Q: What does HSE06 give for the magnesium–sulfur complex (Mg_Al–S_N) in aluminum nitride (charge +1, spin 1/2, about Cs symmetry, nucleus: N with 3 Al at 1.90 to 1.96 Å and 1 Mg at 2.12 Å, with the most spin)?
A: The ¹⁴N principal hyperfine coupling constant (smallest in magnitude) is -14.9 MHz, the ¹⁴N A-tensor eigenvalue of intermediate magnitude is -15.0 MHz, the principal ¹⁴N hyperfine coupling constant of largest magnitude is 84.1 MHz and the core contribution to A_iso(¹⁴N) is -32.9 MHz.